{"formula": "Si(111), with one F on each top Si atom", "case": "etch step (*Si)3SiF + CF2(g) → (*Si)2SiF-CF2-*Si (CF2 inserting into the Si-Si back bond), 1.15 nm² cell", "xc": "HSE06-D3(BJ)//r2SCAN+rVV10", "remark": "not checked against measurements", "ΔE_ads before reaction (negative if bound) [eV]": -0.11, "energy of reaction, separated reactants to product [eV]": -0.96}
{"formula": "adsorbate-free In2O3(111) (bixbyite)", "case": "ligand transfer O* + SOCl2 → O-SOCl* + Cl*, which hands Cl to a top In atom (originally bonded to 5 O), 1.78 nm² surface cell", "xc": "ωB97M-V//r2SCAN+rVV10", "remark": "not checked against measurements", "ΔE_ads before reaction (negative if bound) [eV]": -1.04}